First-principles data

According to r2SCAN meta-GGA, cubic La₃Ni₄Ga₄ (#217) has an unscreened free-carrier plasma energy ħω_p of 2.43 eV, a lowest volume plasmon energy E_p of 13.27 eV, a −Re(ε)/Im(ε) at a wavelength of 633 nm of 0.01, a total solar absorptance of an opaque surface of 44 %, a fraction of daylight transmitted by a 10-nm-thick film of 22 % and an absorptive part ε_2 of the interband dielectric function averaged from 800 to 2500 nm of 34.
According to r2SCAN meta-GGA, CrSi2-type niobium digermanide has an unscreened free-carrier plasma energy ħω_p of 3.41 eV, a lowest principal unscreened plasma frequency of 3.25 eV, a lowest volume plasmon energy E_p of 19.45 eV, a total solar absorptance of an opaque surface of 45 %, a fraction of daylight transmitted by a 10-nm-thick film of 13 % and a bandwidth of hyperbolic dispersion of 0.00 eV.